Compound & Symmetry & System & Method & Remark & Result \\
\hline
CH$_3$CH(CH$_3$)OH adsorbate on the Ir(111) slab with a pre-existing adlayer of 1.9 Cp rings/nm² & - & slab area 1.61 × 10⁻¹⁴ cm² per cell & rev-vdW-DF2 & the layer has a lower arrangement that the search missed & adsorbate net charge from Bader charge analysis 0.03 e; change in surface work function after adsorption -0.24 eV; largest harmonic frequency of the adsorbed species 3418 cm⁻¹ \\
decomposition of Al(CH$_3$CH(CH$_2$)CH$_3$)2* to Al(CH$_3$CH(CH$_2$)CH$_3$)* and CH$_3$CH(CH$_2$)CH$_3$* on the Al/Ru-terminated (110) surface of RuAl & - & - & r²SCAN+rVV10//rev-vdW-DF2 & this method puts whole depositions too far uphill; the slab's lower magnetic state isn't used & reaction energy with each species adsorbed separately -0.42 eV \\
a shorted capacitor of polar (Pca21) Hf0.5Zr0.5O2 (001) between Ti-ended TiN(111) electrodes & - & 8 cation planes thick, ordered alloy, rock-salt TiN strained to fit the film, abrupt single-domain model, polarization counted from cubic fluorite, with Mo in place of the metal of the electrode's first plane at its top interface, polarized toward the top interface & LDA on r²SCAN+rVV10 geometries & the same calculation in HSE06 missed its lab check & electron Schottky barrier height with polarization pointing away from the interface 0.77 eV; n-type Schottky barrier with polarisation pointing towards the interface 1.65 eV; E$_F$ − E$_V$ at the interface that the polarisation points away from 3.24 eV; hole injection barrier at the electrode to which the polarization points 2.36 eV \\
single ruthenium adatom at the B-type step edge, with its triangular microfacet, on palladium (111) & - & - & transition-state theory on r²SCAN+rVV10 with PBEsol's prefactor & this method missed its lab check on barriers; the adatom is metastable, as it's lower once it enters or rearranges the surface; the slab's magnetism may be an artefact & per-path rate constant for interlayer hopping down the step at 25 °C 33 s⁻¹; per-path rate constant for interlayer hopping down the step at 100 °C 5000 s⁻¹; per-path rate constant for interlayer hopping down the step at 250 °C 1.5e+06 s⁻¹; per-path rate constant for interlayer hopping down the step at 400 °C 3.6e+07 s⁻¹ \\
bare CuO(111) & - & reaction Cu(Me2amd)* + H(Me2amd)(g) → Cu(Me2amd)2* + H* (on O) (Me2amd = N,N'-dimethylacetamidinate) at a top Cu atom (originally bonded to 3 O), 1.39 nm² cell & HSE06-D3(BJ)//r²SCAN+rVV10 & not checked against measurements; a state may be metastable; crowded by its periodic images; r2SCAN+rVV10 distorts this crystal's cell & reaction energy of the ligand's uptake -0.64 eV \\
4H-SiC & P63mc & B on Si's site next to Sc on Si's site, 4H polytype, charge -1, Cs symmetry, local vibrational mode: the highest of 4, in a phonon gap & PBEsol at r²SCAN's lattice & its lab check passed, but had no case like this & harmonic vibrational wavenumber 716 cm⁻¹ \\
HfZrO$_4$ & Pc, no. 7 & Mn at the Hf position, polar orthorhombic phase, Hf and Zr in alternate (001) planes, charge -1, spin 2, about C1 symmetry, nucleus: O with 1 Mn at 1.93 Å, 1 Hf at 2.14 Å and 1 Zr at 2.19 Å, 1.93 Å from the atom with the most spin & HSE06 & - & site-projected net spin of p character (PAW sphere) -0.016 electrons \\
CdTe (space group F-43m) doped with 9.0×10²⁰ cm⁻³ I occupying 6.25% of the Te sublattice & - & non-SOC calculation, ordered array of charge-neutral dopants, undoped r2SCAN+rVV10 cell parameters & r2SCAN & the same calculation in HSE06 missed its lab check; the sampled k-points may miss some valleys & ε$_F$ − ε$_v$ 2.349 eV; energy upshift ΔE of the fundamental absorption edge 1.276 eV; electron optical mass 0.374 m_e; Drude plasma frequency 1.82 eV \\